| Formula | Space group | System | expt. | Theory | Remark | Effective mass of electrons [m_0] |
|---|---|---|---|---|---|---|
| zinc-blende gallium(III) phosphide | F-43m, #216 | - | electron mass 0.35 m_e (298 K) | PBEsol | - | 0.31 |
| Sn₂S₃Se | Cm, #8 | 2D slab, N = 3 layers | - | r2SCAN+rVV10 | doubtful | 0.38 |
| LaYTa₂O₈ | C2, #5 | - | - | PBEsol | - | 1.34 |
| KRbSr₂Cl₆ | Cmmm, #65 | - | - | LDA | - | 0.43 |